First-principles data

V3GeC (Cmcm), r2SCAN structure, axes a < c < b | HSE06 + Boltzmann transport with a constant mean free path (remark: the same calculation in r2SCAN missed its lab check; so anisotropic that a polycrystal's value can lie far from the mean) | ordinary low-field Hall coefficient R<sub>H</sub> for B ∥ a at 295 K (negative for electrons) -0.746 ×10⁻¹⁰ m³/C | initial slope dρ_H/dB of the ordinary Hall resistivity for B ∥ b at 295 K (negative if electron-like) -0.012 ×10⁻¹⁰ m³/C | 295 K low-field ordinary Hall coefficient (B along c, electrons negative, holes positive) -9.03 ×10⁻¹⁰ m³/C | orientationally averaged weak-field ordinary Hall coefficient at 295 K -3.26 ×10⁻¹⁰ m³/C
SrHgPb (#186), r2SCAN lattice parameters and atomic positions | LAK + Boltzmann transport with a constant mean free path (remark: the same calculation in r2SCAN missed its lab check) | ordinary low-field Hall coefficient R<sub>H</sub> for B ∥ a at 295 K (negative for electrons) -94.0 ×10⁻¹⁰ m³/C | 295 K low-field ordinary Hall coefficient (B along c, electrons negative, holes positive) -72.8 ×10⁻¹⁰ m³/C | orientationally averaged weak-field ordinary Hall coefficient at 295 K -87.0 ×10⁻¹⁰ m³/C
Pt<sub>3</sub>Ge (#140), r2SCAN lattice parameters and atomic positions | LAK + Boltzmann transport with a constant relaxation time (remark: the same calculation in r2SCAN missed its lab check on Hall coefficients for a constant mean free path; the lattice has imaginary phonons at 295 K in one or more functionals) | ordinary low-field Hall coefficient R<sub>H</sub> for B ∥ a at 295 K (negative for electrons) 3.80 ×10⁻¹⁰ m³/C | 295 K low-field ordinary Hall coefficient (B along c, electrons negative, holes positive) -40.8 ×10⁻¹⁰ m³/C | orientationally averaged weak-field ordinary Hall coefficient at 295 K -11.1 ×10⁻¹⁰ m³/C
Hf2Pd2In (P4/mbm), r2SCAN structure | PBEsol + Boltzmann transport with a constant mean free path (remark: the same calculation in r2SCAN missed its lab check; so anisotropic that a polycrystal's value can lie far from the mean) | ordinary low-field Hall coefficient R<sub>H</sub> for B ∥ a at 295 K (negative for electrons) 0.420 ×10⁻¹⁰ m³/C | 295 K low-field ordinary Hall coefficient (B along c, electrons negative, holes positive) 4.93 ×10⁻¹⁰ m³/C | orientationally averaged weak-field ordinary Hall coefficient at 295 K 1.92 ×10⁻¹⁰ m³/C
TlCu4Se3 (P4/mmm), r2SCAN structure | HSE06 + Boltzmann transport with a constant mean free path (remark: the same calculation in r2SCAN missed its lab check; the mean Hall coefficient's sign depends on the scattering that is assumed; so anisotropic that a polycrystal's value can lie far from the mean) | ordinary low-field Hall coefficient R<sub>H</sub> for B ∥ a at 295 K (negative for electrons) 3.47 ×10⁻¹⁰ m³/C | 295 K low-field ordinary Hall coefficient (B along c, electrons negative, holes positive) 7.50 ×10⁻¹⁰ m³/C | orientationally averaged weak-field ordinary Hall coefficient at 295 K 4.81 ×10⁻¹⁰ m³/C
Ca<sub>2</sub>N (dicalcium nitride) (#166), r2SCAN lattice parameters and atomic positions | LAK + Boltzmann transport with a constant relaxation time (remark: the same calculation in r2SCAN missed its lab check on Hall coefficients for a constant mean free path; without dispersion, so weakly bound layers or chains may lie too far apart; so anisotropic that a polycrystal's value can lie far from the mean) | ordinary low-field Hall coefficient R<sub>H</sub> for B ∥ a at 295 K (negative for electrons) -8.32 ×10⁻¹⁰ m³/C | 295 K low-field ordinary Hall coefficient (B along c, electrons negative, holes positive) -4.60 ×10⁻¹⁰ m³/C | orientationally averaged weak-field ordinary Hall coefficient at 295 K -7.08 ×10⁻¹⁰ m³/C
V<sub>2</sub>Al<sub>5</sub>Ge<sub>5</sub> (#63), r²SCAN meta-GGA geometry, axes labelled b, c, a from longest to shortest | r2SCAN + Boltzmann transport with a constant mean free path (remark: this method missed its lab check; the mean Hall coefficient's sign depends on the scattering that is assumed; the bands' parts of the mean Hall coefficient nearly cancel, so unequal scattering could change even its sign) | ordinary low-field Hall coefficient R<sub>H</sub> for B ∥ a at 295 K (negative for electrons) 0.820 ×10⁻¹⁰ m³/C | initial slope dρ_H/dB of the ordinary Hall resistivity for B ∥ b at 295 K (negative if electron-like) -4.80 ×10⁻¹⁰ m³/C | 295 K low-field ordinary Hall coefficient (B along c, electrons negative, holes positive) 1.80 ×10⁻¹⁰ m³/C | orientationally averaged weak-field ordinary Hall coefficient at 295 K -0.729 ×10⁻¹⁰ m³/C
LaRh3Si2 (Imma), r2SCAN structure, axes c < a < b | LAK + Boltzmann transport with a constant relaxation time (remark: the same calculation in r2SCAN missed its lab check on Hall coefficients for a constant mean free path; so anisotropic that a polycrystal's value can lie far from the mean) | ordinary low-field Hall coefficient R<sub>H</sub> for B ∥ a at 295 K (negative for electrons) 5.34 ×10⁻¹⁰ m³/C | initial slope dρ_H/dB of the ordinary Hall resistivity for B ∥ b at 295 K (negative if electron-like) 24.4 ×10⁻¹⁰ m³/C | 295 K low-field ordinary Hall coefficient (B along c, electrons negative, holes positive) 24.7 ×10⁻¹⁰ m³/C | orientationally averaged weak-field ordinary Hall coefficient at 295 K 18.2 ×10⁻¹⁰ m³/C
CaGaGe (#194), r2SCAN lattice parameters and atomic positions | r2SCAN+SOC + Boltzmann transport with a constant mean free path (remark: the same calculation in r2SCAN missed its lab check; the mean Hall coefficient's sign depends on the scattering that is assumed; so anisotropic that a polycrystal's value can lie far from the mean) | ordinary low-field Hall coefficient R<sub>H</sub> for B ∥ a at 295 K (negative for electrons) -14.1 ×10⁻¹⁰ m³/C | 295 K low-field ordinary Hall coefficient (B along c, electrons negative, holes positive) 18.8 ×10⁻¹⁰ m³/C | orientationally averaged weak-field ordinary Hall coefficient at 295 K -3.14 ×10⁻¹⁰ m³/C
Os2Al3 (I4/mmm), r2SCAN structure | LAK + Boltzmann transport with a constant relaxation time (remark: the same calculation in r2SCAN missed its lab check on Hall coefficients for a constant mean free path; so anisotropic that a polycrystal's value can lie far from the mean) | ordinary low-field Hall coefficient R<sub>H</sub> for B ∥ a at 295 K (negative for electrons) 2.39 ×10⁻¹⁰ m³/C | 295 K low-field ordinary Hall coefficient (B along c, electrons negative, holes positive) 5.05 ×10⁻¹⁰ m³/C | orientationally averaged weak-field ordinary Hall coefficient at 295 K 3.28 ×10⁻¹⁰ m³/C
buckhornite (Pb<sub>2</sub>BiAuTe<sub>2</sub>S<sub>3</sub>), r²SCAN meta-GGA geometry, axes labelled b, c, a from longest to shortest | r2SCAN+SOC + Boltzmann transport with a constant mean free path (remark: the same calculation in r2SCAN missed its lab check; without dispersion, so weakly bound layers or chains may lie too far apart; so anisotropic that a polycrystal's value can lie far from the mean; numerically unsure, as it hardly conducts in one direction) | ordinary low-field Hall coefficient R<sub>H</sub> for B ∥ a at 295 K (negative for electrons) -88.9 ×10⁻¹⁰ m³/C | initial slope dρ_H/dB of the ordinary Hall resistivity for B ∥ b at 295 K (negative if electron-like) 21.4 ×10⁻¹⁰ m³/C | 295 K low-field ordinary Hall coefficient (B along c, electrons negative, holes positive) -21.9 ×10⁻¹⁰ m³/C | orientationally averaged weak-field ordinary Hall coefficient at 295 K -29.8 ×10⁻¹⁰ m³/C
RhGa<sub>3</sub> (#136), r2SCAN lattice parameters and atomic positions | PBEsol + Boltzmann transport with a constant relaxation time (remark: the same calculation in r2SCAN missed its lab check on Hall coefficients for a constant mean free path; a component's sign depends on the scattering that is assumed) | ordinary low-field Hall coefficient R<sub>H</sub> for B ∥ a at 295 K (negative for electrons) -3.02 ×10⁻¹⁰ m³/C | 295 K low-field ordinary Hall coefficient (B along c, electrons negative, holes positive) -34.4 ×10⁻¹⁰ m³/C | orientationally averaged weak-field ordinary Hall coefficient at 295 K -13.5 ×10⁻¹⁰ m³/C